DFT results

formula  space group  case  theory  remark  result
Ni2TiO4  Fd-3m  (110) surface, ending in half a plane of NiO2 over NiTiO2  r2SCAN+U  -  filled surface states above valence top 0.19 eV; empty surface states below conduction bottom 0.43 eV; tensile surface stress averaged over directions 1.0 N/m
BaYCuS3  Cmcm  (011) surface, ending in Cu over S  r²SCAN  -  filled surface states above valence top 0.61 eV; tensile surface stress averaged over directions 1.0 N/m
Sb4Se3S3  Pmc21  (010) surface, ending in S over Sb, S, Se and Sb  r2SCAN+rVV10  -  filled surface states above valence top 0.12 eV; tensile surface stress averaged over directions 0.5 N/m
MnSb2O6  P-31m  (10-12) surface, ending in O over Sb  r2SCAN+U  -  filled surface states above valence top 1.03 eV; tensile surface stress averaged over directions 0.9 N/m
SrBiTaO6  P-31c  (0001) surface, ending in half a plane of Sr over 3 O  r²SCAN  -  filled surface states above valence top 0.14 eV; tensile surface stress averaged over directions -1.2 N/m
β-lutetium pyrosilicate  -  (110)-oriented surface, 2 O termination above Lu  r²SCAN  -  filled surface states above valence top 0.52 eV; empty surface states below conduction bottom 0.11 eV; tensile surface stress averaged over directions 1.9 N/m
aluminum phosphite  P63/m, No. 176  (10-10)-oriented surface, H termination above P  r²SCAN  -  filled surface states above valence top 0.14 eV; empty surface states below conduction bottom 2.87 eV; tensile surface stress averaged over directions -0.1 N/m
TlMoO2(PO4)  Fddd, No. 70  (111)-oriented surface, O termination above O and TlO  r²SCAN  -  filled surface states above valence top 0.17 eV; tensile surface stress averaged over directions 0.1 N/m
CaCrTeO6  P-31c, No. 163  (0001)-oriented surface, a half-occupied layer of Ca termination above 3 O  r²SCAN  -  filled surface states above valence top 0.32 eV; tensile surface stress averaged over directions -1.6 N/m
K2NaMoF6  Fm-3m  (110) surface, ending in 2 F over K2NaMoF2  r2SCAN+U  -  filled surface states above valence top 0.65 eV; empty surface states below conduction bottom 0.21 eV; tensile surface stress averaged over directions -0.3 N/m
BaGa(BO3)F2  P63/m, No. 176  (10-10)-oriented surface, a half-occupied layer of Ba termination above O  r²SCAN  -  filled surface states above valence top 1.02 eV; empty surface states below conduction bottom 0.33 eV; tensile surface stress averaged over directions 0.0 N/m
magnesium peroxide  Pa-3, No. 205  (110)-oriented surface, O termination above Mg2O2  r²SCAN  -  filled surface states above valence top 1.15 eV; empty surface states below conduction bottom 0.50 eV; tensile surface stress averaged over directions 0.3 N/m
barite-type barium chromate  -  (210)-oriented surface, O termination above O and BaCrO2  r²SCAN  -  filled surface states above valence top 0.57 eV; tensile surface stress averaged over directions 1.1 N/m
YCo3O6  C2/m, No. 12  (131)-oriented surface, 3 O termination above YCo3  r2SCAN+U  -  filled surface states above valence top 0.40 eV; empty surface states below conduction bottom 0.37 eV; tensile surface stress averaged over directions 1.3 N/m
SrMgAsF  P4/nmm, No. 129  (100)-oriented surface, SrMgAsF termination above SrMgAsF  r²SCAN  -  filled surface states above valence top 0.28 eV; tensile surface stress averaged over directions -0.5 N/m
cesium tetradecahydrononaborate  P-1, No. 2  (100)-oriented surface, H (out of CsH) termination above a half-occupied layer of H, a half-occupied layer of H, Cs (out of CsH) and B  r²SCAN  -  filled surface states above valence top 0.27 eV; tensile surface stress averaged over directions 0.1 N/m
Ba2FeTaO6  Fm-3m  (111) surface, ending in half a plane of Fe over BaO3  r2SCAN+U  -  filled surface states above valence top 0.28 eV; empty surface states below conduction bottom 0.80 eV; tensile surface stress averaged over directions -1.7 N/m
NdBi2O4Cl  P4/mmm, No. 123  (114)-oriented surface, BiO2 termination above NdCl  r²SCAN  4f levels left out  filled surface states above valence top 0.44 eV; tensile surface stress averaged over directions -0.6 N/m
strontium selenite  Pnma, No. 62  (010)-oriented surface, O termination above SrSeO  r²SCAN  -  filled surface states above valence top 0.19 eV; tensile surface stress averaged over directions -0.5 N/m
C12H12Br2N2Zn  P-1, No. 2  (10-1)-oriented surface, Br (out of H2Br2) termination above H (out of CH), H, ZnBr (out of ZnCBr), C (out of C2H), a half-occupied layer of C2H2, N, CH (out of C2H), N, C (out of ZnCBr), C (out of CH), CH3, CH, C, C2H, CH2, C, H2Br (out of H2Br2) and C  r2SCAN+rVV10  -  filled surface states above valence top 1.47 eV; tensile surface stress averaged over directions 0.1 N/m
Mg(NH3)(H5BN)2  P21/c  (110) surface, ending in half a plane of H over half a plane of H, HB, 2 H (out of H2B), half a plane of N2H4, half a plane of H, half a plane of N2H4, B (out of H2B), half a plane of H, 2 H, 2 H, MgN2, half a plane of H and MgH2  r2SCAN+rVV10  -  filled surface states above valence top 0.72 eV; empty surface states below conduction bottom 0.28 eV; tensile surface stress averaged over directions 0.1 N/m
Ba5Co5O14  C2, No. 5  (100)-oriented surface, Ba2CoO2 termination above O  r2SCAN+U  -  filled surface states above valence top 0.29 eV; tensile surface stress averaged over directions 0.9 N/m
BaTeF6  Fdd2, No. 43  (010)-oriented surface, F termination above F  r²SCAN  -  filled surface states above valence top 0.30 eV; tensile surface stress averaged over directions 0.2 N/m
cubic hafnium pyrovanadate  Pa-3, No. 205  (100)-oriented surface, O termination above V  r²SCAN  -  filled surface states above valence top 0.52 eV; tensile surface stress averaged over directions 0.4 N/m
indium telluride chloride  P21/c, No. 14  (110)-oriented surface, Cl termination above TeCl  r2SCAN+rVV10  -  filled surface states above valence top 0.45 eV; tensile surface stress averaged over directions -0.2 N/m
BaGd2O4  Pnma, No. 62  (100)-oriented surface, a half-occupied layer of Ba termination above O  r²SCAN  -  filled surface states above valence top 0.16 eV; empty surface states below conduction bottom 1.14 eV; tensile surface stress averaged over directions 0.3 N/m
Na2S2O6·2H2O  Pnma, No. 62  (001)-oriented surface, 2 H termination above O  r²SCAN  -  filled surface states above valence top 0.28 eV; empty surface states below conduction bottom 0.15 eV; tensile surface stress averaged over directions 0.3 N/m
Sr2CuF6  Cmce  (100) surface, ending in half a plane of Cu over 2 F  r²SCAN  -  filled surface states above valence top 0.49 eV; tensile surface stress averaged over directions -1.5 N/m
Ca2CrHfO6  P21/c  (10-1) surface, ending in O over O and O  r2SCAN+U  -  filled surface states above valence top 0.20 eV; tensile surface stress averaged over directions 2.1 N/m
C6H6CdN10O2S  P-1, No. 2  (102)-oriented surface, N termination above C2H2N  r2SCAN+rVV10  -  filled surface states above valence top 0.24 eV; empty surface states below conduction bottom 0.86 eV; tensile surface stress averaged over directions 0.2 N/m
gallium vanadate  Cmcm, No. 63  (112)-oriented surface, 2 O termination above O  r²SCAN  -  filled surface states above valence top 0.26 eV; empty surface states below conduction bottom 0.13 eV; tensile surface stress averaged over directions 0.6 N/m
β-lithium orthotantalate  -  (010)-oriented surface, Li3O3 termination above TaO  r²SCAN  -  filled surface states above valence top 0.31 eV; tensile surface stress averaged over directions 1.7 N/m